| Compound | Space group | System | Theory | Remark | Result |
|---|---|---|---|---|---|
| Rh3Ru | Pm-3m | - | OFR2 | - | density of states within about 0.2 eV of the Fermi energy 1.188 states/eV per atom; average band velocity magnitude at EF 5.216 10⁵ m/s |
| molybdenum monoarsenide | P-6m2 | ε = -3% along [0001], all other strain components zero | HSEsol+SOC | - | density of states within about 0.2 eV of the Fermi energy 0.353 states/eV per atom; average band velocity magnitude at EF 6.582 10⁵ m/s |
| hafnium titanium germanide (HfTiGe4) | Amm2 | - | AM05 | - | density of states within about 0.2 eV of the Fermi energy 0.320 states/eV per atom |
| TiPtCuZn intermetallic | I-4m2 | - | r²SCAN+rVV10 | - | density of states within about 0.2 eV of the Fermi energy 0.704 states/eV per atom; average band velocity magnitude at EF 3.375 10⁵ m/s |
| Zr2Se3Te | P3m1 | - | r²SCAN+D3(BJ) | - | density of states within about 0.2 eV of the Fermi energy 0.155 states/eV per atom |
| tantalum gallium silicide (Ta6GaSi) | Pm-3 | - | HSE06 | - | density of states within about 0.2 eV of the Fermi energy 1.051 states/eV per atom |
| TiS | P63/mmc | -0.8% biaxial strain in the (10-10) plane | PBEsol | doubtful: the average over energy may be far from the value at the Fermi level itself, and can even change the other way | density of states within about 0.2 eV of the Fermi energy 0.567 states/eV per atom |
| VRh intermetallic | Pm-3m | in the unit cell of VCo | MS-B86bl | - | density of states within about 0.2 eV of the Fermi energy 1.026 states/eV per atom; average band velocity magnitude at EF 4.252 10⁵ m/s; spin polarization near the Fermi level 54.22 %; largest local spin magnetic moment μ_spin 1.280 μB |
| YbHgSn intermetallic | P6_3mc | -1% equibiaxial strain in (0001) | PBEsol | doubtful | density of states within about 0.2 eV of the Fermi energy 0.878 states/eV per atom |
| barium gallium oxide (Ba3GaO) | Pm-3m | in the unit cell of Ca3GaO | WC | - | density of states within about 0.2 eV of the Fermi energy 0.754 states/eV per atom |
| LiMoOsAl intermetallic | F-43m | +2.4% equibiaxial strain in (001) | HSE06 | - | density of states within about 0.2 eV of the Fermi energy 0.048 states/eV per atom; ΔE vs. the undeformed cell 14.16 meV atom⁻¹; mean biaxial stress (tension positive) 6.976 GPa |
| scandium titanium carbide (Sc2TiC2) | C2/c | - | PBEsol | - | density of states within about 0.2 eV of the Fermi energy 0.615 states/eV per atom; G_Hill 98.70 GPa; modulus of elasticity (Hill average) 236.8 GPa; Hill-averaged Poisson ratio 0.200; longitudinal acoustic velocity (polycrystalline average) 8.287 km s⁻¹; transverse acoustic velocity vT in polycrystalline form 5.077 km s⁻¹ |
| Ta2WNb intermetallic | F-43m | - | HSEsol | - | density of states within about 0.2 eV of the Fermi energy 0.845 states/eV per atom; average band velocity magnitude at EF 7.522 10⁵ m/s |
| Y3PtZn2 | P-3m1 | - | PBEsol | - | density of states within about 0.2 eV of the Fermi energy 0.590 states/eV per atom; G_Hill 38.18 GPa; modulus of elasticity (Hill average) 99.55 GPa; elastic stiffness coefficient c11 141.6 GPa; elastic stiffness coefficient c12 61.88 GPa; elastic stiffness coefficient c13 52.62 GPa |
| BaCuNiGa intermetallic | R3m | - | LDA | - | density of states within about 0.2 eV of the Fermi energy 0.698 states/eV per atom; average band velocity magnitude at EF 4.288 10⁵ m/s |
| V3PtGeSi3 | P4mm | - | r²SCAN+SOC | - | density of states within about 0.2 eV of the Fermi energy 0.715 states/eV per atom |